Mn2Pd4Cu3 (space group C2/m) by r2SCAN -> mean Bader atomic volume of manganese 10.8 Å3, mean Bader atomic volume of palladium 16.5 Å3, mean Bader atomic volume of copper 12.0 Å3
Cr2RhIr (space group Pmmm) by r2SCAN -> magnetization M 0.0 μ_B/atom
LaPt2In (space group R-3m) by r2SCAN -> worst-axis ρ0λ 20.8 ×10⁻¹⁶ Ω m²
Sr3Te2S (space group P-3m1) by r²SCAN+rVV10 -> energy separation between the two highest valence bands 0.00 eV
CsIrO3 (space group P6_3/mmc) by HSE06 -> computed band gap in the presence of spin-orbit coupling 0.00 eV
K3Ta3Si2O13 (space group P-62m) by r2SCAN -> K/G 1.43, speed of sound (longitudinal) 6.42 km s⁻¹, transverse wave speed cT 3.86 km s⁻¹, mean sound speed 4.27 km s⁻¹, Debye temperature θD 537 K, minimum lattice thermal conductivity 1.4 W/(m·K)
Ti2Cu2Al (space group P4_2/mnm) by r2SCAN -> Curie–Weiss temperature 134 K
VIrSi (space group P-6m2) by r2SCAN -> modulus of rigidity 89.1 GPa, Young's modulus 235 GPa, ν 0.32, density ρ 11 g/cc, bulk modulus B 206 GPa, universal elastic anisotropy (AU) 1.1
MgTiPt2Bi2 (space group I-42d) by r2SCAN -> imaginary dielectric function ε2 (interband only) at 0.5 eV 16, imaginary dielectric function ε2 (interband only) at 0.75 eV 15, imaginary dielectric function ε2 (interband only) at 1 eV 15, imaginary dielectric function ε2 (interband only) at 1.25 eV 19, imaginary dielectric function ε2 (interband only) at 1.5 eV 20, imaginary dielectric function ε2 (interband only) at 2 eV 20
YPd2Zn (space group P6_3/mmc) by r2SCAN (remark: metallic, and in good metals electrons carry most of the heat) -> K/G 2.87, speed of sound (longitudinal) 4.46 km s⁻¹, transverse wave speed cT 2.17 km s⁻¹, mean sound speed 2.44 km s⁻¹, Debye temperature θD 275 K, minimum lattice thermal conductivity 0.70 W/(m·K)
LaYAsS (space group R3m) by r²SCAN+rVV10 -> worst-axis ρ0λ 21.1 ×10⁻¹⁶ Ω m²
Ba2YO4 (space group I4/mmm) by r2SCAN -> logarithmic volume derivative of the magnetic moment 0.17, bulk modulus B 89.1 GPa
chromium dioxide (CrO2) (space group Pnma) by r²SCAN+U -> Js 0.75 T, Fermi-level spin polarization 100 % [measured: CrO2 (P42/mnm): saturation magnetisation = 0.643 T]
K2NiBr6 (space group Fm-3m) by r²SCAN+U+rVV10 -> unscreened free-carrier plasma energy ħω_p 1.75 eV, lowest plasmon energy 1.54 eV, spectral width of the transmission window above the plasmon 0.57 eV, solar absorptance αs (opaque) 72 %, luminous transmittance T_lum for a 10 nm thin film 82 %, interband ε2 averaged over 800–2500 nm 9.0
VNi6Zn (space group P4/mmm) by r2SCAN -> optical dielectric constant (real part, 633 nm) -16, imaginary relative permittivity (2nk) at 633 nm 38
La13In2 (space group P-1) by r2SCAN -> minimum lanthanum–indium bond distance d_min 3.28 Å, La–La nearest-neighbor distance 3.36 Å
TiVCu4In2 (space group P4/mmm) by r2SCAN -> minimum copper–indium bond distance d_min 2.66 Å, minimum titanium–copper bond distance d_min 2.66 Å, minimum vanadium–copper bond distance d_min 2.70 Å
Sc2PBr2 (space group P-3m1) by r²SCAN+rVV10 -> unscreened free-carrier plasma energy ħω_p 3.27 eV, minimum unscreened ħω_p over polarizations 0.51 eV, lowest plasmon energy 1.48 eV, interband absorption onset energy 1.77 eV, spectral width of the transmission window above the plasmon 0.29 eV, solar absorptance αs (opaque) 64 %
SrAu6Ge (space group R-3m) by r2SCAN -> modulus of rigidity 10.3 GPa, Young's modulus 29.9 GPa, ν 0.45, density ρ 12.6 g/cc, bulk modulus B 90.5 GPa, universal elastic anisotropy (AU) 36
Zn3Al2Te6 (space group R3) by r²SCAN+rVV10 shifted to the HSE06 gap -> n∞ 2.71, ε∞ 7.37, real refractive index (589 nm) 2.97, double refraction at long wavelengths 0.034, refractive-index anisotropy at 589 nm 0.048, optical absorption edge at 1 μm⁻¹ (direct transitions only) 2.60 eV
C5H14Cl4N3Sb (space group P-1) by r²SCAN+rVV10 -> second-order elastic constant C44 5.1 GPa, second-order elastic constant C55 5.8 GPa, second-order elastic constant C66 4.6 GPa, second-order elastic constant C14 2.3 GPa, second-order elastic constant C15 -0.9 GPa, second-order elastic constant C16 -0.4 GPa
Cu2MgAlTe4 (space group I-42m) by r²SCAN+rVV10 (remark: metallic, and in good metals electrons carry most of the heat) -> K/G 4.15, speed of sound (longitudinal) 3.69 km s⁻¹, transverse wave speed cT 1.58 km s⁻¹, mean sound speed 1.78 km s⁻¹, Debye temperature θD 175 K, minimum lattice thermal conductivity 0.41 W/(m·K)
Mg2ZrTi (space group P4mm) by r2SCAN -> computed bandgap 0.0 eV
Ba6Pd5O15 (space group C2) by r2SCAN -> m*_DOS (electrons) 6.0 m₀, Nc at 300 K 3.7e+20 cm⁻³, energy offset of the second conduction band from the first 0.00 eV, density of states effective mass of holes 19 m₀, valence band effective density of states Nv at 300 K 2.1e+21 cm⁻³, energy separation between the two highest valence bands 0.24 eV